Cs3Rb3AlF8 (space group R-3m) by DFT-r2SCAN -> average Bader volume per Cs atom 38.5 Å³, average Bader volume per Rb atom 29.1 Å³, average Bader volume per Al atom 3.1 Å³, average Bader volume per F atom 16.4 Å³
Co1 Hf1 Ir1 Mg1 (space group F-43m, cubic) by DFT-r2SCAN -> average Bader volume per Mg atom 5.0 Å³, average Bader volume per Hf atom 13.0 Å³, average Bader volume per Co atom 16.6 Å³, average Bader volume per Ir atom 27.1 Å³
La2Fe5Si4 (space group Fmmm) by DFT-r2SCAN -> average Bader volume per La atom 21.1 Å³, average Bader volume per Fe atom 14.5 Å³, average Bader volume per Si atom 17.3 Å³
Sc1 Se1 (space group P63/mmc, hexagonal) by DFT-r2SCAN -> average Bader volume per Sc atom 11.7 Å³, average Bader volume per Se atom 29.6 Å³